Calculated properties

## orthorhombic perovskite YGaO3
r2SCAN shifted to the HSE06 gap results
na(589 nm): 2.01
index of refraction for b-polarized light (589 nm): 1.98
c-axis refractive index at 589 nm: 2.01

## Cl6 Cs1 Rb1 Sn1 (space group P312)
r2SCAN+rVV10 shifted to the HSE06 gap results
no(589 nm): 1.63
c-axis refractive index at 589 nm: 1.62

## Cs2 Ge2 Se5 (space group C2/c)
r2SCAN+rVV10 shifted to the HSE06 gap results
index of refraction at 589 nm for light polarized 28° from the c-axis: 2.34
index of refraction for b-polarized light (589 nm): 2.36
principal refractive index at 589 nm (46° from a): 2.39

## Br5 Rb2 Tl1 (space group I4mm)
r2SCAN+rVV10 shifted to the HSE06 gap results
no(589 nm): 2.15
c-axis refractive index at 589 nm: 1.91